First-principles data

| Compound | System | Functional | Remark | Result |
|---|---|---|---|---|
| reaction AlH(CH3)2I(a) + Cu(a) → AlH(CH3)I(a) + Cu(CH3)(a) on Al/Cu-terminated (101) θ-CuAl2 | - | RPBE//rev-vdW-DF2 | a bond is so stretched that an adsorbate may be little more than its pieces; the barrier may be far too high, as the path may not begin at the reactant's lowest pose; only an estimate, as no saddle converged; further bonds break past the saddle | activation barrier from the separately adsorbed reactants 1.16 eV |
| *Mo(NH)F4 + *H → *Mo(NH)F3 + *HF over Mo/N-terminated β-phase Mo2N(001) | - | r2SCAN+rVV10//rev-vdW-DF2 | the same calculation in rev-vdW-DF2 missed its lab check; only an estimate, as no saddle converged | activation barrier from the separately adsorbed reactants 2.15 eV |
| oxygen-assisted abstraction HCOOH* + O* → HCOO* + OH* on Ru(0001) precovered with 5.9 O per nm² | in-plane cell area 1.02 nm² | r2SCAN+rVV10//rev-vdW-DF2 | the same calculation in rev-vdW-DF2 missed its lab check on clean surfaces' barriers | activation barrier from the separately adsorbed reactants 0.32 eV; reverse activation barrier from the separately adsorbed products 0.62 eV; energy of the transition state less that on the clean surface, both relative to the gas 0.33 eV |
| reaction TiCp2(NH)* + H* → TiCp(NH)* + CpH* on N/Ti-terminated TiN(100) | - | RPBE//rev-vdW-DF2 | only an estimate, as no saddle converged | activation barrier from the separately adsorbed reactants 0.16 eV |
| surface reaction RuCl2(CO)3* + AlCl3* ⟶ RuCl(CO)3* + AlCl4* on the Al/Ru-terminated RuAl(110) slab | - | optB88-vdW//rev-vdW-DF2 | the same calculation in rev-vdW-DF2 missed its lab check; a much lower path may exist | activation barrier from the separately adsorbed reactants 1.44 eV |
| the reaction CH2CHCH* + O* → CHCHCH* + OH* on Pt(111) | - | rev-vdW-DF2 | this method missed its lab check | activation barrier from the separately adsorbed reactants 1.28 eV |
| the reaction MoI2* + H* → MoI* + HI* on Si-terminated Mo5Si3(110) | - | r2SCAN+rVV10//rev-vdW-DF2 | the same calculation in rev-vdW-DF2 missed its lab check; the path's real top is probably higher; only an estimate, as no saddle converged | activation barrier from the separately adsorbed reactants 2.95 eV |
| reaction Rh(MeCp)(chd)* + O* → Rh(chd)* + cyclo[C(CH3)(O)CHCHCHCH]* on Rh(211) precovered with 7.9 O per nm² | 1.78 nm² cell, chd: 1,3-cyclohexadiene | optB88-vdW//rev-vdW-DF2 | the same calculation in rev-vdW-DF2 missed its lab check on clean surfaces' barriers; the layer rearranges into a higher form than its reference, and a lower one may exist; an adsorbate's ring lies on the surface, and has nearly left its metal; the barrier may be too high, as the path starts above the reactants' lowest state; the barrier may be too low, as DFT didn't follow the whole path; DFT didn't follow the whole path | activation barrier from the separately adsorbed reactants 2.23 eV |
| reaction Zr(CH3)2Cp2* + H* → Zr(CH3)Cp2* + CH4* on Al-terminated D023-ZrAl3(110) | - | optB88-vdW//rev-vdW-DF2 | the same calculation in rev-vdW-DF2 missed its lab check; the barrier may be far too high, as the path may not begin at the reactant's lowest pose | activation barrier from the separately adsorbed reactants 0.78 eV |
| cyclo[CCHCHCHCH](ads) + O(ads) → cyclo[CCCHCHCH](ads) + OH(ads) on Ir(100) | - | r2SCAN+rVV10//rev-vdW-DF2 | the same calculation in rev-vdW-DF2 missed its lab check | activation barrier from the separately adsorbed reactants 1.05 eV |
| AlH(CH3)2Cl* + Cu* ⟶ AlH(CH3)Cl* + Cu(CH3)* on the mixed Al-Cu termination of the η2 phase of CuAl, (001) with axes b < c < a | - | optB88-vdW//rev-vdW-DF2 | the same calculation in rev-vdW-DF2 missed its lab check; the saddle is only one stage's, and another may be higher; DFT didn't follow the whole path | activation barrier from the separately adsorbed reactants 0.89 eV |
| reaction W(C6H6)2* + O* → W(C6H6)* + cyclo[CH(O)CHCHCHCHCH]* on W(110) | - | optB88-vdW//rev-vdW-DF2 | the same calculation in rev-vdW-DF2 missed its lab check; only an estimate, as no saddle converged | activation barrier from the separately adsorbed reactants 1.37 eV |
| the reaction SiH4* + I* → SiH3* + HI* on Si-terminated hexagonal MoSi2(10-11) | - | rev-vdW-DF2 | this method missed its lab check; the surface itself rearranges; only an estimate, as no saddle converged | activation barrier from the separately adsorbed reactants 1.45 eV |
| reaction MoO2(acac)2* + O* → MoO2(CH3C(O)CHC(CH2)O)(acac)* + OH* on Mo(111) | acac: acetylacetonate | r2SCAN+rVV10//rev-vdW-DF2 | the same calculation in rev-vdW-DF2 missed its lab check | activation barrier from the separately adsorbed reactants 0.79 eV |
| SiH4* + F* ⟶ SiH3* + HF* over the Si-terminated tetragonal-phase WSi2(112) slab precovered with 16.9 F atoms per nm² | in-plane cell area 1.24 nm² | optB88-vdW//rev-vdW-DF2 | the same calculation in rev-vdW-DF2 missed its lab check on clean surfaces' barriers; the surface itself rearranges; the layer rearranges into a lower form than its reference; the layer has a lower arrangement that the search missed; the layer rearranges into a higher form than its reference, and a lower one may exist; may include a further rebuilding of the surface | activation barrier from the separately adsorbed reactants 2.55 eV |
| NiCl2* + H* → NiCl* + HCl* reaction on Ni/Si-terminated NiSi(111) predosed to 2.6 H per nm² | in-plane cell area 1.16 nm² | optB88-vdW//rev-vdW-DF2 | the same calculation in rev-vdW-DF2 missed its lab check on clean surfaces' barriers; the layer rearranges into a higher form than its reference, and a lower one may exist; it may split as it lands; the barrier may be too low, as DFT didn't follow the whole path | activation barrier from the separately adsorbed reactants 1.23 eV |